Computed values

| compound | symmetry | method | average Bader volume per Fr atom [Å^3] | average Bader volume per Y atom [Å^3] | average Bader volume per Te atom [Å^3] |
|---|---|---|---|---|---|
| monoclinic FrY5Te8 | C2/m | r2SCAN+rVV10 | 47.0 | 16.4 | 48.1 |